Computed values

Compound & Symmetry & Method & Result \\
\hline
Zr2AuO & No. 63 & r2SCAN meta-GGA & shortest Zr–O bond length 2.25 Å; nearest-neighbour Au–Au distance 2.76 Å \\
AmCl4 & No. 2 & r2SCAN+rVV10 & formation enthalpy -1.90 eV per atom \\
Mo4MnSiB2 & No. 140 & r2SCAN meta-GGA & largest sphere-integrated spin magnetic moment 2.62 Bohr magnetons; ΔE (lowest non-altermagnetic order minus lowest altermagnetic order) -1.7 meV per magnetic atom \\
InGaRhS4 & No. 74 & r2SCAN meta-GGA & partial DOS of In 5s states at EF per eV and In atom 0.004; partial DOS of In 5p states at EF per eV and In atom 0.033; partial DOS of Ga 4s states at EF per eV and Ga atom 0.22; partial DOS of Ga 4p states at EF per eV and Ga atom 0.13; partial DOS of Rh 4d states at EF per eV and Rh atom 0.68; partial DOS of S 3p states at EF per eV and S atom 0.14 \\
Ca2Rh3PdSb4 & No. 115 & r2SCAN meta-GGA & width of the hyperbolic region 0.00 eV; avg. Im ε_inter for λ from 800 to 2500 nm 34 \\
V3Cr2Al & No. 123 & r2SCAN meta-GGA & plasma frequency 2.63 eV; rms band velocity at the Fermi level 2.28 ×10⁵ m/s; ρ0λ product 17.8 ×10⁻¹⁶ Ω m²; smallest intraband plasma frequency 0.91 eV; maximum Drude plasma frequency 3.15 eV; ρ0λ along the best axis 12.3 ×10⁻¹⁶ Ω m² \\
ordered V3In0.5Al0.5 & No. 200 & HSE06 hybrid DFT & calculated Eg 0.00 eV \\
Mn8O21 & No. 2 & HSE06 hybrid DFT & maximum absolute local magnetic moment on Mn (atomic-sphere integration) 2.71 Bohr magnetons; maximum absolute local magnetic moment on O (atomic-sphere integration) 0.16 Bohr magnetons \\